First-principles data

Compound & System & Theory & Remark & Initial-state In 1s binding-energy shift (relative to its element's mean in the defect-free film) [eV] & Initial-state In 1s binding-energy shift (relative to the same atom without the defect) [eV] \\
\hline
amorphous InGaZnO4 & In atom (bonded to 6 O; to 5 O without the defect; 2.14 Å from the defect) at an O vacancy (charge +2; the missing O was bonded to 3 In and 1 Ga; nearest metals In at 2.1 Å, Ga at 2.3 Å, In at 2.5 Å, In at 3.0 Å and Ga at 3.3 Å) & DFT (r2SCAN) & not checked against measurements; a learned potential made the glass; includes a lasting rearrangement of the glass; without the cell's charged background, about 0.2 eV higher per unit of positive charge; with the core hole its sign may differ & 0.58 & 0.48 \\